First-principles data

Q: What does DFT-r2SCAN give for the 10 O atoms (those within 4 Å of the defect) at an O vacancy (charge +2; the missing O was bonded to 1 In, 1 Ga and 2 Zn; nearest metals In at 2.2 Å, Zn at 2.3 Å, Ga at 2.5 Å, Zn at 2.6 Å and In at 3.6 Å) in amorphous multicomponent oxide with In, Ga and Zn cations in a mole ratio of 3:2:1 (remark: not checked against measurements; a learned potential made the glass; includes a lasting rearrangement of the glass; without the cell's charged background, about 0.2 eV higher per unit of positive charge)?
A: The mean O 1s binding energy shift in the initial-state approximation, relative to the same atoms without the defect is 0.26 eV.

Q: What does DFT-r2SCAN give for the 12 O atoms (those within 4 Å of the defect) at interstitial H (charge -1; as H on metal; nearest metals In at 1.8 Å, Zn at 2.0 Å, In at 2.6 Å, Ga at 3.0 Å and Ga at 3.2 Å) in amorphous multicomponent oxide with In, Ga and Zn cations in a mole ratio of 4:1:1 (remark: not checked against measurements; a learned potential made the glass; usually not the lowest form at this charge; without the cell's charged background, about 0.2 eV higher per unit of positive charge)?
A: The mean O 1s binding energy shift in the initial-state approximation, relative to the same atoms without the defect is 0.04 eV.